With DFT (r2SCAN), we obtain for an O atom (bonded to 2 In and 2 Zn; 2.81 Å from the defect) at an O vacancy (charge 0; the missing O was bonded to 2 In, 1 Ga and 1 Zn; nearest metals Ga at 1.4 Å, Zn at 1.6 Å, In at 2.5 Å, In at 2.9 Å and Ga at 3.1 Å) in InGaZnO4 in a low-density amorphous state at 5.53 g/cm³ (remark: not checked against measurements; a learned potential made the glass; with the core hole its sign may differ) an initial-state O 1s binding-energy shift (relative to its element's mean in the defect-free film) of 0.03 eV and an initial-state O 1s binding-energy shift (relative to the same atom without the defect) of 0.01 eV.